Simulation summary

Within PBE, TaNb4OsSi2 (space group I4/mcm) is found to have a mean atomic volume of 16.7 Å³/atom.
K2NaMoF6 (space group Fm-3m) was studied in r2SCAN, where its calculated density equals 3.39 g cm⁻³, its decomposition energy (negative if stable) equals 7 meV/atom and its atomization energy per atom equals 4.30 eV atom⁻¹. As measured, it has a density of 3.2 g/cm³ (elpasolite, powder).
Within r2SCAN, CoF4 (space group P21/c) is found to have a formation energy of -1.81 eV atom⁻¹.
As3P (space group R3) was studied in r2SCAN, where its calculated density equals 4.58 g cm⁻³ and its atomization energy per atom equals 2.94 eV atom⁻¹.
Within r²SCAN+U, FeZrF6 (space group P-1) is found to have a mean atomic volume of 15.5 Å³/atom.
Within PBE, Y2Se3 (space group Fddd) is found to have a formation energy of -1.92 eV atom⁻¹.
OsAsSe (space group P21/c) was studied in HSE06, where its calculated band-gap energy equals 1.60 eV.
GaNbTe (space group I4/mmm) was studied in r2SCAN, where its formation energy equals -0.33 eV atom⁻¹.
MgBe2BP2O8(PO4) (space group C2) was studied in HSE06, where its formation energy equals -2.58 eV atom⁻¹.
Within PBEsol+U+V, MgMnCl4 (space group P2/m) (element: Mn) is found to have an average U value from linear response theory of 4.98 eV, a mean extended Hubbard parameter V for metal–ligand pairs (linear response) of 0.03 eV and a d character of the VBM (PBEsol+U+V) of 20 %.
GdCuPb (space group P63/mmc) was studied in r2SCAN, where its K0 equals 73 GPa.
Within r2SCAN, Ca2NiFeO6 (space group P21/c) is found to have a formation energy of -2.07 eV atom⁻¹.